| Crystal | Symmetry | Method | Result | experiment |
|---|---|---|---|---|
| L12 Cu3Au | Pm-3m | rev-vdW-DF2 | vL 4.17 km s⁻¹; transverse acoustic velocity 1.97 km s⁻¹; Debye temp. 275 K | Debye temperature = 285 K (calorimetric, low-temperature limit) |
| Nb2Tl4S11 | P-1, no. 2 | r²SCAN | unit-cell parameter a 7.956 Å; b 9.016 Å; lattice parameter c 13.331 Å; lattice angle α 72.24 degrees; angle β between lattice vectors a and c 89.03 degrees; interaxial angle gamma 85.35 degrees | - |